1. tetragonal Ag2TlAlS4 (I-4), zinc incorporated on the silver sublattice (Zn_Ag) (site 1 of 2), 1 in 8: HSE06 (remark: doubtful: it includes the strain energy of another functional's geometry) substitution energy -0.31 eV
2. tetragonal Sc2Rh5CuB2 (P4/mbm), nickel incorporated on the copper sublattice (Ni_Cu), 1 in 4: HSE06 (remark: doubtful: it includes the strain energy of another functional's geometry) substitution energy 0.35 eV
3. L21 TaCo2Al, nickel incorporated on the cobalt sublattice (Ni_Co), 1 in 16: r2SCAN+rVV10 (remark: doubtful: it includes the strain energy of another functional's geometry) substitution energy 0.13 eV
4. double perovskite MgLa2GeO6, cadmium incorporated on the magnesium sublattice (Cd_Mg), 1 in 4: r2SCAN+rVV10 substitution energy 4.63 eV
5. ZrNbSn2S8 (Pm), Bi substituting for Sn (site 2 of 2), 1 in 8: HSE06+D3(BJ) (remark: doubtful: it includes the strain energy of another functional's geometry) substitution energy 0.40 eV
6. La3Cu2Al3 (P21/m), Pb substituting for Al (9-fold site), 1 in 12: r2SCAN substitution energy -0.61 eV
7. scheelite-type BaMoO4 (I41/a), In substituting for Mo, 1 in 4: r2SCAN substitution energy 10.02 eV
8. Rb2Sb2SSe3 (P1), Cs substituting for Rb (next to 1 S and 5 Se), 1 in 8: PBEsol substitution energy -0.03 eV
9. monoclinic W2TiMoSe8 (Cm), zirconium incorporated on the tungsten sublattice (Zr_W) (site 2 of 2), 1 in 4: rVV10 substitution energy -1.23 eV
10. cubic AgCu4Bi (F-43m), magnesium incorporated on the silver sublattice (Mg_Ag), 1 in 4: LDA substitution energy -0.80 eV
11. stannite-type Cu2CdGeTe4, silicon incorporated on the tellurium sublattice (Si_Te), 1 in 16: r2SCAN (remark: doubtful) substitution energy 1.83 eV
12. monoclinic YAg7Al5 (C2), germanium incorporated on the aluminum sublattice (Ge_Al) (next to 6 Ag and 4 Al), 1 in 10: HSE06 substitution energy 0.59 eV
13. monoclinic arsenic triselenide (C2/m), scandium incorporated on the arsenic sublattice (Sc_As) (6-fold site), 1 in 12: SCAN+rVV10 (remark: doubtful: it includes the strain energy of another functional's geometry) substitution energy -4.43 eV
14. rhombohedral Ga2Al3N3P2 (R3m), sulfur incorporated on the phosphorus sublattice (S_P) (next to 1 Al and 3 Ga), 1 in 8: r2SCAN+SOC substitution energy -0.55 eV
15. tetragonal La2Ni2Ga (P4/mbm), cobalt incorporated on the nickel sublattice (Co_Ni), 1 in 12: HSE06 substitution energy 1.38 eV
16. monoclinic barium tungstate (P21/m), nitrogen incorporated on the oxygen sublattice (N_O) (site 2 of 3), 1 in 16: revTPSS (remark: doubtful: it includes the strain energy of another functional's geometry) substitution energy 4.57 eV